{"compound": "Ag5Al6", "space_group": "Immm", "system": "at 4.5 GPa", "method": "PBEsol", "density of electronic states g(E) within roughly 0.4 eV on either side of the Fermi level [states/eV per atom]": 0.307}
{"compound": "Ti2SiWC4", "space_group": "P3m1", "method": "r2SCAN", "density of electronic states g(E) within roughly 0.4 eV on either side of the Fermi level [states/eV per atom]": 0.311}
{"compound": "Sn2TiPtSe8", "space_group": "P2/m", "system": "at 2 GPa", "method": "r2SCAN+rVV10", "density of electronic states g(E) within roughly 0.4 eV on either side of the Fermi level [states/eV per atom]": 0.215}
{"compound": "Cr4AgCdSe8", "space_group": "F-43m", "method": "LDA", "density of electronic states g(E) within roughly 0.4 eV on either side of the Fermi level [states/eV per atom]": 0.335, "DOS spin polarization near E_F [%]": 74.83, "maximum local spin moment [μB]": 2.751}
{"compound": "Ba7Bi3N2", "space_group": "I4/mmm", "method": "optB88-vdW", "density of electronic states g(E) within roughly 0.4 eV on either side of the Fermi level [states/eV per atom]": 0.604}
{"compound": "CoNi7B4", "space_group": "Amm2", "system": "+2% uniaxial strain along [001]", "method": "SOGGA", "density of electronic states g(E) within roughly 0.4 eV on either side of the Fermi level [states/eV per atom]": 0.741, "DOS spin polarization near E_F [%]": -6.84, "maximum local spin moment [μB]": 0.471}
{"compound": "Fe4PdPtB4", "space_group": "P4/m", "system": "spins ferromagnetic", "method": "HSE06", "density of electronic states g(E) within roughly 0.4 eV on either side of the Fermi level [states/eV per atom]": 0.299, "DOS spin polarization near E_F [%]": -41.27, "maximum local spin moment [μB]": 2.861}
{"compound": "LiScPdGe", "space_group": "P-43m", "method": "LDA", "density of electronic states g(E) within roughly 0.4 eV on either side of the Fermi level [states/eV per atom]": 0.461}